Computed values

[r2SCAN] orthorhombic In₃RhMg₂ [Pmma, no. 51]: lattice constant a = 9.077 Å, lattice constant b = 3.657 Å, lattice constant c = 7.508 Å